Computed values

1. hydroxylated cubic bixbyite In2O3(111) (3.4 bridging OH/nm²), surface In atom (bonded to 5 O, and to O of the adsorbate; 1.4 Å below the adsorbate-free surface's top heavy atom; one of 2 alike) beside the adsorbed product of the step OH* + HCOOH → O2CH* + H2O, adsorbate coverage of 0.56 per nm²: PBEsol ΔSCF on r²SCAN+rVV10 geometries (remark: its calibration, in a metal, may not carry over; the product may have lower forms) EB(In 3d5/2) (adsorbate-free surface E_vac = 0, calibrated to one experimental line) 448.34 eV